Simulation summary

ωB97M-V//ωB97X-D3(BJ) gives the gas-phase dissociative ionization e⁻ + AlMe3(PMe3) → AlMe3⁺ + PMe3 + 2 e⁻ (remark: not checked against measurements) an Eth (thermochemical, 0 K) of 9.76 eV.